Calculated properties

O monovacancy near the interface of Al₂O₃-capped, In-terminated InAs(001), 1.1 Å into the amorphous Al2O3 from interface 2, the lower cation-terminated (001) face of InAs against Al2O3, at a site bonded to 2 Al + 1 In / DFT-r2SCAN (remark: one site in one model; one charge is only metastable; not converged with the cell's size; a lower structure may be missing; the same calculation in HSE06 missed its lab check) / (+2/+1) charge transition level above the VBM of InAs 0.94 eV / (+2/0) charge transition level above the VBM of InAs 0.60 eV